First-principles data

freestanding rutile-type SnO2 (P42/mnm) nanosheet with (100) faces and a thickness of 6 cation layers, 2×1 surface unit cell, area 30 Å², HF adsorbed on both sides, 3 on each
functional: r2SCAN+rVV10
remark: not checked against measurements; some molecules are loosely bound and turn easily; sensitive to the arrangement of H
abs(E_vac(top face) − E_vac(bottom face)): 0.00 eV
shift in bulk-based ionization potential from the bare-slab value (averaged over both surfaces): 0.42 eV

Ru(C6H6)(chd) adsorbed on Al-terminated RuAl(100) precovered with 1.9 CH3CH(CH2)CH3 per nm², 1.61 nm² cell, chd: 1,3-cyclohexadiene
functional: optB88-vdW//rev-vdW-DF2
remark: the same calculation in rev-vdW-DF2 missed its lab check on clean surfaces; it binds differently on the clean surface
ΔΔE_ads vs. clean surface (positive = weaker binding): -0.23 eV

adsorbate-free β-phase Ga2O3(010), ordered monolayer of the phosphonic acid C8H19O3P (R-PO(OH)2 → RPO3H* + H*, R = octyl, H* on a surface anion)
functional: optB88-vdW on rev-vdW-DF2 geometries
remark: this kind of calculation missed its lab check; at one density or more, protons moved, so the layer isn't quite the equation's product; at one density or more, includes a rearrangement of the surface
most favourable monolayer density in terms of energy per molecule (of 1.46, 2.91 and 4.37): 1.46 molecules/nm²

Zr in P63/mmc, Bi migration by the vacancy mechanism, on Zr's site, paired with a vacancy of Zr
functional: RPBE on r2SCAN geometries
remark: the same calculation in r2SCAN missed its lab check on differences between solutes
activation energy of diffusion with equilibrium vacancies: 2.49 eV
diffusion activation energy at constant vacancy concentration: 0.44 eV

alpha-Al2O3 in R-3c, silver interstitial defect, charge +1, atom: Al with 6 O at 1.82 to 2.08 Å and 1 Ag at 2.25 Å, 2.3 Å from the defect
functional: r2SCAN
remark: metastable, as the same atoms form a lower defect
ground-state Bader charge of Al: 2.48 e
Bader charge difference Δq of Al (defective minus pristine crystal): -0.03 e

Hf(NMe2)4 adsorbed on Ge(111), with one H on each top Ge atom, molecular adsorption, coverage 0.80 nm⁻²
functional: r2SCAN+rVV10
closest-contact distance between adsorbate N and surface H atoms not bonded to each other: 2.65 Å
largest adsorption-induced change in Hf-N bond length: 0.010 Å
largest adsorption-induced change in C-H bond length: 0.010 Å

cubic C in Fd-3m, Sn substituting for C at the 90° Shockley partial, Burgers vector 1/6⟨112⟩, line along ⟨110⟩, glide plane (111), core structure: glide set, with the double-period reconstruction, one defect per 10.1 Å of line
functional: HSE06 on r2SCAN geometries
remark: not checked against measurements
ground-state charge of the core-segregated defect with EF at the middle of the band gap: 0.00 e
ground-state charge of the defect in bulk material away from the dislocation, EF at the middle of the band gap: 0.00 e
Fermi level above the bulk VBM at which the defect at the core changes between charge states +1 and 0: 0.30 eV
Fermi level above the bulk VBM at which the defect at the core changes between charge states 0 and -1: 3.30 eV

cubic Pt in Fm-3m, vacancy-mediated zinc diffusion on the platinum sublattice, path: the lowest for long-range travel
functional: RPBE
remark: a rival form or path lies close; the same calculation in PBEsol missed its lab check
ΔVm (> 0 if the migration barrier rises under compression): 3.4 Å^3
strain derivative of the migration barrier for biaxial strain in the (111) plane (tensile positive), minimum over orientations: -57 meV/%
dE_m/dε for in-plane biaxial strain, (111) plane (ε > 0 in tension, max. over orientations): -15 meV/%
minimum strain derivative of the migration barrier over orientations, uniaxial stress along [100] (tensile strain positive): -85 meV/%
largest (most positive) strain coefficient of the migration energy among orientations, under uniaxial tension along [100]: 38 meV/%